First-principles data

According to r2SCAN, monoclinic HfZr2TiSO7 [C2, monoclinic] (remark: doubtful: it includes the strain energy of another functional's geometry) has an energy of mixing ΔE_mix (reference states: HfZr2TiO8 and HfZr2TiS8, both in space group C222) of 145.2 meV/atom. At the PBE level, monoclinic HfZr2TiS6O2 [C2, monoclinic] (remark: doubtful: it includes the strain energy of another functional's geometry) shows an energy of mixing ΔE_mix (reference states: HfZr2TiO8 and HfZr2TiS8, both in space group C222) of 181.9 meV/atom.